Calculated properties

Si3≡Si• dangling bond near the HfO$_2$/Si(001) interface, 0.7 Å into the Si from interface 2, the lower (001) face of Si against HfO2, total charge 0, reaction: Si• + H2O → Si-OH + H by HISS (remark: one path at one site in one model; the released atom ends up bonded, not free; an end point may not be fully relaxed; more than one step, with one saddle converged; not checked against measurements) -> TS energy referenced to the separated reactants, neutral dangling bond and gas-phase H$_2$O -0.29 eV
SiO2 on Si(110), Si dangling bond (backed by three Si, a centre of the Pb family) near the interface, 0.9 Å into the Si from interface 1, total charge 0, reaction: Si• + H2O → Si-OH + H by r²SCAN+rVV10 (remark: one path at one site in one model; the bonds that change differ from those named; the released atom ends up bonded, not free; not checked against measurements) -> TS energy referenced to the separated reactants, neutral dangling bond and gas-phase H$_2$O 0.48 eV, E$_{FS}$ − E(DB⁰) − E(H$_2$O, gas) -0.48 eV
near-interface Si dangling bond with two C and one N back-bonds at nitrided SiO2 on 4H-SiC(11-20), 0.6 Å into the 4H-SiC from interface 2, total charge 0, reaction: Si• + H2O → Si-OH + H by HSE06 (remark: one path at one site in one model; the bonds that change differ from those named; an end point may not be fully relaxed; not checked against measurements) -> TS energy referenced to the separated reactants, neutral dangling bond and gas-phase H$_2$O 0.89 eV, E$_{FS}$ − E(DB⁰) − E(H$_2$O, gas) 0.18 eV
Ge dangling bond with two Ge and one O back bonds near the Ge(001)/SiO$_2$ interface, 0.6 Å into the Ge from interface 1, total charge 0, reaction: Ge• + H2O → Ge-OH + H by r2SCAN (remark: one path at one site in one model; the bonds that change differ from those named; the released atom ends up bonded, not free; not checked against measurements) -> TS energy referenced to the separated reactants, neutral dangling bond and gas-phase H$_2$O 0.79 eV, E$_{FS}$ − E(DB⁰) − E(H$_2$O, gas) 0.53 eV
Si3≡Si• dangling bond near the Al$_2$O$_3$/Si(001) interface, 0.9 Å into the Si from interface 1, the upper (001) face of Si against Al2O3, total charge 0, reaction: Si• + H2O → Si-OH + H by HSE06 (remark: one path at one site in one model; the bonds that change differ from those named; the released atom ends up bonded, not free; not checked against measurements) -> TS energy referenced to the separated reactants, neutral dangling bond and gas-phase H$_2$O 0.29 eV, E$_{FS}$ − E(DB⁰) − E(H$_2$O, gas) -1.51 eV